{"formula": "Li5K2Sb2", "sg": "#164", "xc": "r2SCAN meta-GGA", "r2SCAN electron-phonon resistivity at 300 K in the lowest-resistivity direction [micro-ohm cm]": 29.54, "ratio of the largest to the smallest principal resistivity calculated with r2SCAN": 28.28, "phonon contribution to the resistivity at 77 K (Ziman formula, r2SCAN meta-GGA) [micro-ohm cm]": 9.20, "r2SCAN phonon-limited TCR at 300 K [% per K]": 0.348, "Drude momentum relaxation time at T = 300 K calculated with r²SCAN [fs]": 43.7, "Drude plasma frequency calculated with r2SCAN [eV]": 1.60}
{"formula": "Be2CuIr", "sg": "#123", "xc": "r2SCAN meta-GGA", "r2SCAN electron-phonon resistivity at 300 K in the lowest-resistivity direction [micro-ohm cm]": 6.24, "ratio of the largest to the smallest principal resistivity calculated with r2SCAN": 1.33, "phonon contribution to the resistivity at 77 K (Ziman formula, r2SCAN meta-GGA) [micro-ohm cm]": 0.83, "relative temperature coefficient of the electron-phonon resistivity, d(ln ρ)/dT, at 300 K [% per K]": 0.42, "Drude momentum relaxation time at T = 300 K calculated with r²SCAN [fs]": 17.5, "Drude plasma frequency calculated with r2SCAN [eV]": 6.42}
{"formula": "Sc3AuBe3Si2", "sg": "P-62m", "xc": "r2SCAN meta-GGA", "r2SCAN electron-phonon resistivity at 300 K in the lowest-resistivity direction [micro-ohm cm]": 10.65, "ratio of the largest to the smallest principal resistivity calculated with r2SCAN": 2.31, "phonon contribution to the resistivity at 77 K (Ziman formula, r2SCAN meta-GGA) [micro-ohm cm]": 1.46, "relative temperature coefficient of the electron-phonon resistivity, d(ln ρ)/dT, at 300 K [% per K]": 0.43, "Drude momentum relaxation time at T = 300 K calculated with r²SCAN [fs]": 36.4, "Drude plasma frequency calculated with r2SCAN [eV]": 2.80}
{"formula": "AlLuC", "sg": "#63", "xc": "r2SCAN meta-GGA", "r2SCAN electron-phonon resistivity at 300 K in the lowest-resistivity direction [micro-ohm cm]": 12.38, "ratio of the largest to the smallest principal resistivity calculated with r2SCAN": 2.24, "phonon contribution to the resistivity at 77 K (Ziman formula, r2SCAN meta-GGA) [micro-ohm cm]": 1.72, "r2SCAN phonon-limited TCR at 300 K [% per K]": 0.46, "Drude momentum relaxation time at T = 300 K calculated with r²SCAN [fs]": 31.1, "Drude plasma frequency calculated with r2SCAN [eV]": 2.90}
{"formula": "Pt2MgLi", "sg": "#225", "xc": "r2SCAN meta-GGA", "r2SCAN electron-phonon resistivity at 300 K in the lowest-resistivity direction [micro-ohm cm]": 3.38, "ratio of the largest to the smallest principal resistivity calculated with r2SCAN": 1, "resistivity due to phonon scattering at 77 K, calculated with Ziman's formula [micro-ohm cm]": 0.68, "r2SCAN phonon-limited TCR at 300 K [% per K]": 0.36, "Drude momentum relaxation time at T = 300 K calculated with r²SCAN [fs]": 26.8, "Drude plasma frequency calculated with r2SCAN [eV]": 7.36}
{"formula": "Mg3Rh2Hg", "sg": "P4/mmm", "xc": "r2SCAN meta-GGA", "r2SCAN electron-phonon resistivity at 300 K in the lowest-resistivity direction [micro-ohm cm]": 6.90}
{"formula": "Hf2CuSb3", "sg": "P-4m2", "xc": "r2SCAN meta-GGA", "r2SCAN electron-phonon resistivity at 300 K in the lowest-resistivity direction [micro-ohm cm]": 33.07, "ratio of the largest to the smallest principal resistivity calculated with r2SCAN": 4.01, "phonon contribution to the resistivity at 77 K (Ziman formula, r2SCAN meta-GGA) [micro-ohm cm]": 8.68, "r2SCAN phonon-limited TCR at 300 K [% per K]": 0.347, "Drude momentum relaxation time at T = 300 K calculated with r²SCAN [fs]": 7.1, "Drude plasma frequency calculated with r2SCAN [eV]": 3.94}
{"formula": "OsTcWSc", "sg": "#216", "xc": "r2SCAN meta-GGA", "r2SCAN electron-phonon resistivity at 300 K in the lowest-resistivity direction [micro-ohm cm]": 9.25, "ratio of the largest to the smallest principal resistivity calculated with r2SCAN": 1, "phonon contribution to the resistivity at 77 K (Ziman formula, r2SCAN meta-GGA) [micro-ohm cm]": 1.19, "r2SCAN phonon-limited TCR at 300 K [% per K]": 0.375, "Drude momentum relaxation time at T = 300 K calculated with r²SCAN [fs]": 48.2, "Drude plasma frequency calculated with r2SCAN [eV]": 3.31}
{"formula": "GaZn3La", "sg": "#107", "xc": "r2SCAN meta-GGA", "r2SCAN electron-phonon resistivity at 300 K in the lowest-resistivity direction [micro-ohm cm]": 16.94, "ratio of the largest to the smallest principal resistivity calculated with r2SCAN": 1.02, "phonon contribution to the resistivity at 77 K (Ziman formula, r2SCAN meta-GGA) [micro-ohm cm]": 3.25, "r2SCAN phonon-limited TCR at 300 K [% per K]": 0.35, "Drude momentum relaxation time at T = 300 K calculated with r²SCAN [fs]": 9.9, "Drude plasma frequency calculated with r2SCAN [eV]": 5.39}
{"formula": "YLuSb2", "sg": "#166", "xc": "r2SCAN meta-GGA", "r2SCAN electron-phonon resistivity at 300 K in the lowest-resistivity direction [micro-ohm cm]": 21.71, "ratio of the largest to the smallest principal resistivity calculated with r2SCAN": 1, "phonon contribution to the resistivity at 77 K (Ziman formula, r2SCAN meta-GGA) [micro-ohm cm]": 3.57, "r2SCAN phonon-limited TCR at 300 K [% per K]": 0.36, "Drude momentum relaxation time at T = 300 K calculated with r²SCAN [fs]": 45.0, "Drude plasma frequency calculated with r2SCAN [eV]": 2.24}
{"formula": "Li3Pt2H3", "sg": "I4/mmm", "xc": "r2SCAN meta-GGA", "r2SCAN electron-phonon resistivity at 300 K in the lowest-resistivity direction [micro-ohm cm]": 8.96, "ratio of the largest to the smallest principal resistivity calculated with r2SCAN": 1.25, "phonon contribution to the resistivity at 77 K (Ziman formula, r2SCAN meta-GGA) [micro-ohm cm]": 1.03, "r2SCAN phonon-limited TCR at 300 K [% per K]": 0.50, "Drude momentum relaxation time at T = 300 K calculated with r²SCAN [fs]": 19.8, "Drude plasma frequency calculated with r2SCAN [eV]": 5.07}
{"formula": "IrMg6Ge2H6", "sg": "#139", "xc": "r2SCAN meta-GGA", "r2SCAN electron-phonon resistivity at 300 K in the lowest-resistivity direction [micro-ohm cm]": 27.99, "ratio of the largest to the smallest principal resistivity calculated with r2SCAN": 1.97, "phonon contribution to the resistivity at 77 K (Ziman formula, r2SCAN meta-GGA) [micro-ohm cm]": 3.03, "relative temperature coefficient of the electron-phonon resistivity, d(ln ρ)/dT, at 300 K [% per K]": 0.482, "Drude momentum relaxation time at T = 300 K calculated with r²SCAN [fs]": 14.6, "Drude plasma frequency calculated with r2SCAN [eV]": 3.16}
{"formula": "LiNi2Al", "sg": "Fm-3m", "xc": "r2SCAN meta-GGA", "r2SCAN electron-phonon resistivity at 300 K in the lowest-resistivity direction [micro-ohm cm]": 6.37, "ratio of the largest to the smallest principal resistivity calculated with r2SCAN": 1, "phonon contribution to the resistivity at 77 K (Ziman formula, r2SCAN meta-GGA) [micro-ohm cm]": 0.81, "r2SCAN phonon-limited TCR at 300 K [% per K]": 0.39, "Drude momentum relaxation time at T = 300 K calculated with r²SCAN [fs]": 20.5, "Drude plasma frequency calculated with r2SCAN [eV]": 6.12}
{"formula": "Hg2CaNa", "sg": "#225", "xc": "r2SCAN meta-GGA", "r2SCAN electron-phonon resistivity at 300 K in the lowest-resistivity direction [micro-ohm cm]": 19.90, "ratio of the largest to the smallest principal resistivity calculated with r2SCAN": 1, "phonon contribution to the resistivity at 77 K (Ziman formula, r2SCAN meta-GGA) [micro-ohm cm]": 4.71, "r2SCAN phonon-limited TCR at 300 K [% per K]": 0.34, "τ_Drude(300 K) [fs]": 5.1, "Drude plasma frequency calculated with r2SCAN [eV]": 6.95}
{"formula": "AlB2-type Al2Th", "xc": "r2SCAN meta-GGA", "r2SCAN electron-phonon resistivity at 300 K in the lowest-resistivity direction [micro-ohm cm]": 16.73, "ratio of the largest to the smallest principal resistivity calculated with r2SCAN": 1.49, "phonon contribution to the resistivity at 77 K (Ziman formula, r2SCAN meta-GGA) [micro-ohm cm]": 2.78, "r2SCAN phonon-limited TCR at 300 K [% per K]": 0.38, "τ_Drude(300 K) [fs]": 57.5, "Drude plasma frequency calculated with r2SCAN [eV]": 2.13}
{"formula": "IrLi2Si", "sg": "#216", "xc": "r2SCAN meta-GGA", "r2SCAN electron-phonon resistivity at 300 K in the lowest-resistivity direction [micro-ohm cm]": 9.00, "ratio of the largest to the smallest principal resistivity calculated with r2SCAN": 1, "phonon contribution to the resistivity at 77 K (Ziman formula, r2SCAN meta-GGA) [micro-ohm cm]": 1.36, "r2SCAN phonon-limited TCR at 300 K [% per K]": 0.39, "Drude momentum relaxation time at T = 300 K calculated with r²SCAN [fs]": 10.0, "Drude plasma frequency calculated with r2SCAN [eV]": 7.37}
{"formula": "Zr4BN3", "sg": "#221", "xc": "r2SCAN meta-GGA", "r2SCAN electron-phonon resistivity at 300 K in the lowest-resistivity direction [micro-ohm cm]": 23.51, "ratio of the largest to the smallest principal resistivity calculated with r2SCAN": 1, "phonon contribution to the resistivity at 77 K (Ziman formula, r2SCAN meta-GGA) [micro-ohm cm]": 2.20, "relative temperature coefficient of the electron-phonon resistivity, d(ln ρ)/dT, at 300 K [% per K]": 0.44, "Drude momentum relaxation time at T = 300 K calculated with r²SCAN [fs]": 7.2, "Drude plasma frequency calculated with r2SCAN [eV]": 5.38}
{"formula": "HgRhSrH", "sg": "#187", "xc": "r2SCAN meta-GGA", "r2SCAN electron-phonon resistivity at 300 K in the lowest-resistivity direction [micro-ohm cm]": 9.47, "ratio of the largest to the smallest principal resistivity calculated with r2SCAN": 1.16, "phonon contribution to the resistivity at 77 K (Ziman formula, r2SCAN meta-GGA) [micro-ohm cm]": 1.68, "relative temperature coefficient of the electron-phonon resistivity, d(ln ρ)/dT, at 300 K [% per K]": 0.44, "Drude momentum relaxation time at T = 300 K calculated with r²SCAN [fs]": 23.8, "Drude plasma frequency calculated with r2SCAN [eV]": 4.55}
{"formula": "HoHg", "sg": "Pm-3m", "xc": "r2SCAN meta-GGA", "r2SCAN electron-phonon resistivity at 300 K in the lowest-resistivity direction [micro-ohm cm]": 33.13, "ratio of the largest to the smallest principal resistivity calculated with r2SCAN": 1, "resistivity due to phonon scattering at 77 K, calculated with Ziman's formula [micro-ohm cm]": 7.58, "r2SCAN phonon-limited TCR at 300 K [% per K]": 0.339, "Drude momentum relaxation time at T = 300 K calculated with r²SCAN [fs]": 6.1, "Drude plasma frequency calculated with r2SCAN [eV]": 4.94}
{"formula": "Lu3Si5H", "sg": "#189", "xc": "r2SCAN meta-GGA", "r2SCAN electron-phonon resistivity at 300 K in the lowest-resistivity direction [micro-ohm cm]": 26.44, "ratio of the largest to the smallest principal resistivity calculated with r2SCAN": 1.49, "phonon contribution to the resistivity at 77 K (Ziman formula, r2SCAN meta-GGA) [micro-ohm cm]": 3.81, "relative temperature coefficient of the electron-phonon resistivity, d(ln ρ)/dT, at 300 K [% per K]": 0.39, "Drude momentum relaxation time at T = 300 K calculated with r²SCAN [fs]": 19.7, "Drude plasma frequency calculated with r2SCAN [eV]": 2.90}
{"formula": "BeTiC", "sg": "#194", "xc": "r2SCAN meta-GGA", "r2SCAN electron-phonon resistivity at 300 K in the lowest-resistivity direction [micro-ohm cm]": 9.68, "ratio of the largest to the smallest principal resistivity calculated with r2SCAN": 1.22, "phonon contribution to the resistivity at 77 K (Ziman formula, r2SCAN meta-GGA) [micro-ohm cm]": 0.39, "r2SCAN phonon-limited TCR at 300 K [% per K]": 0.49, "τ_Drude(300 K) [fs]": 34.9, "Drude plasma frequency calculated with r2SCAN [eV]": 3.69}
{"formula": "Li2Ni4GeSi", "sg": "P4/mmm", "xc": "r2SCAN meta-GGA", "r2SCAN electron-phonon resistivity at 300 K in the lowest-resistivity direction [micro-ohm cm]": 7.97, "ratio of the largest to the smallest principal resistivity calculated with r2SCAN": 1.04, "phonon contribution to the resistivity at 77 K (Ziman formula, r2SCAN meta-GGA) [micro-ohm cm]": 1.25, "r2SCAN phonon-limited TCR at 300 K [% per K]": 0.37, "Drude momentum relaxation time at T = 300 K calculated with r²SCAN [fs]": 13.6, "Drude plasma frequency calculated with r2SCAN [eV]": 6.63}
{"formula": "Rh2KP2", "sg": "#139", "xc": "r2SCAN meta-GGA", "r2SCAN electron-phonon resistivity at 300 K in the lowest-resistivity direction [micro-ohm cm]": 13.54, "ratio of the largest to the smallest principal resistivity calculated with r2SCAN": 20.63, "phonon contribution to the resistivity at 77 K (Ziman formula, r2SCAN meta-GGA) [micro-ohm cm]": 2.38, "r2SCAN phonon-limited TCR at 300 K [% per K]": 0.39, "Drude momentum relaxation time at T = 300 K calculated with r²SCAN [fs]": 20.0, "Drude plasma frequency calculated with r2SCAN [eV]": 3.51}
{"formula": "ZnNiMgSi", "sg": "#186", "xc": "r2SCAN meta-GGA", "r2SCAN electron-phonon resistivity at 300 K in the lowest-resistivity direction [micro-ohm cm]": 9.74, "ratio of the largest to the smallest principal resistivity calculated with r2SCAN": 4.02, "resistivity due to phonon scattering at 77 K, calculated with Ziman's formula [micro-ohm cm]": 1.63, "r2SCAN phonon-limited TCR at 300 K [% per K]": 0.384, "Drude momentum relaxation time at T = 300 K calculated with r²SCAN [fs]": 12.9, "Drude plasma frequency calculated with r2SCAN [eV]": 5.40}